Calculated properties

HISS gives the (100) surface plane of FrAgF5 (C2/m, monoclinic) (4.4-Å-thick slab) a work function φ of 9.36 eV.
r2SCAN+rVV10 predicts that a sheet of MnSeTe (P3m1) (3 layers) (remark: doubtful) has a work function φ of 4.88 eV.
r2SCAN+D3(BJ)+SOC predicts that the (001) surface plane of ZrTa8Nb2 (C2/m, monoclinic) (21.4-Å-thick slab) has a work function φ of 3.79 eV.
TASK predicts that a (110)-oriented film of YPd2Sn (~7 Å thick) has a work function φ of 3.11 eV.